{"formula": "(110) Zn4Au5Hf surface", "sg": "P4/mmm", "case": "4.4 Å thick film", "xc": "DFT-HSE06", "E_vac − EF [eV]": 4.24}
{"formula": "Sc2TaNbO8", "sg": "Immm", "xc": "MACE-MPA-0 (machine-learned potential)", "ΔHf [eV/atom]": -3.23}